Computed values

Cd3Zn2S3Se2 (Imm2), (100) surface, 4.0 Å film / DFT-HSE06 / theoretical bandgap energy: 2.93 eV
Ta<sub>5</sub>Rh (P4/mmm) / PET-OMAD-S (machine-learned potential) / compression modulus: 199 GPa
NbMoSe<sub>3</sub>Te (Pmn2<sub>1</sub>) / r²SCAN+D3(BJ) / theoretical bandgap energy: 0.00 eV
(100)-oriented InMnF<sub>3</sub> surface (Ama2), 6.1 Å thick film / DFT-r2SCAN (remark: not the ground state) / maximum local spin moment: 4.305 μB
Ba2ThS6 (P42/nmc), (100) surface, 10.9 Å film / DFT-PBEsol / ionization potential: 4.38 eV
(100)-oriented SrPdZnGa<sub>2</sub> surface (I-4m2), 8.7 Å thick film / DFT-r2SCAN / work function Φ: 3.67 eV
Rb2LiCrI6 (P-3m1) / DFT-HSE06 / cell volume per atom: 40.3 Å³ per atom
(101)-oriented Co<sub>3</sub>PdNi<sub>2</sub> surface (P4/mmm), 7.3 Å thick film / HISS (remark: doubtful: it includes the strain energy of another functional's geometry) / E<sub>surf</sub>: 1.33 J m⁻²